Simulation summary

According to MS2, γ-tin(II) fluoride(101) (space group P4$_{1}$2$_{1}$2) (8.6 Å film) has an electron affinity of 2.51 eV. At the DFT (PBEsol) level, the (0001) surface of corundum-type In2O3 (space group R-3c) (9.7 Å film) shows an electron affinity of 5.16 eV. Measurements on In2O3 (Ia-3) find an electron affinity of 4.5 eV.